First-principles data

## CaGe2Ir2 [I4/mmm]
GGA-PBEsol results
average volume per atom: 18.3 Å3/atom

## Al5CoRu4 [P4/mmm]
HSE results
remark: doubtful: it includes the strain energy of another functional's geometry
heat of formation: -0.75 eV atom⁻¹

## Se2S [C2], +2.4% (010) biaxial strain
HSE06+D3(BJ) results
computed band-gap energy: 1.83 eV

## IrTiGeSi [Cmmm]
r²SCAN results
average volume per atom: 14.4 Å3/atom

## V2MoMn [F-43m]
MACE-MPA-0 (machine-learned potential) results
lowest zone-center optical phonon frequency (negative if imaginary): 218.7 cm^-1

## Re4S4Te3Se [R3m], (0001)-plane biaxial strain: +1%, cell clamped out of plane
PET-OMat-S (machine-learned potential) results
lowest zone-center optical phonon frequency (negative if imaginary): 92.86 cm^-1

## ZrHfS3Te [Cm], -0.75% (100) biaxial strain
vdW-DF2 results
average volume per atom: 27.5 Å3/atom

## VCo3Zn2 [P4/mmm]
SOGGA results
DOS near E_F (about ±0.2 eV): 0.643 states/eV per atom
polycrystalline shear modulus in the Voigt-Reuss-Hill approximation: 88.53 GPa
Hill-averaged Young's modulus: 232.8 GPa
stiffness matrix element C11: 284.4 GPa
stiffness matrix element C12: 198.6 GPa
stiffness matrix element C13: 161.7 GPa

## ZrSnS2Se2 [Imm2]
MS0 results
remark: doubtful: it includes the strain energy of another functional's geometry
heat of formation: -0.91 eV atom⁻¹

## cubic perovskite NbBaO3 [Pm-3m]
HSE results
DOS near E_F (about ±0.4 eV): 0.208 states/eV per atom

## Ta6BSi2 [P-62m]
OFR2 results
DOS near E_F (about ±0.2 eV): 0.980 states/eV per atom

## ZnPtMg4Ge2 [P-6m2]
HSE results
lowest zone-center optical phonon frequency (negative if imaginary): -50.79 cm^-1

## Y6P3TeS2 [C2/m]
WC results
DOS near E_F (about ±0.4 eV): 0.342 states/eV per atom

## Zn2SSe [P-4m2]
DFT-LDA results
heat of formation: -0.81 eV atom⁻¹

## Ca2AsH [P-3m1]
GGA-PBEsol results
heat of formation: -0.67 eV atom⁻¹

## Zn2Hg2CdS5 [Imm2]
Stillinger-Weber (force field) results
average volume per atom: 22.8 Å3/atom